Computed values

Task: estimate the r2SCAN result for cubic LaAl7 (Fm-3m, No. 225).
Answer: nearest-neighbour Al–Al distance 3.01 Å and nearest-neighbour La–Al distance 3.01 Å

Task: estimate the r2SCAN result for monoclinic BaYb(CN2)Cl2 (Cm, No. 8).
Answer: nearest-neighbour C–N distance 1.23 Å, nearest-neighbour Yb–N distance 2.46 Å, nearest-neighbour Ba–N distance 2.73 Å and nearest-neighbour Yb–Cl distance 2.85 Å

Task: estimate the r2SCAN result for tetragonal Rb2IrBr2F4 (I4/mmm, No. 139).
Answer: nearest-neighbour Ir–F distance 1.94 Å, nearest-neighbour Ir–Br distance 2.48 Å and nearest-neighbour Rb–F distance 3.29 Å

Q: What does r2SCAN give for SrNi2Sn2 (P4/nmm)?
A: The nearest-neighbour Ni–Sn distance is 2.56 Å and the nearest-neighbour Sr–Ni distance is 3.36 Å.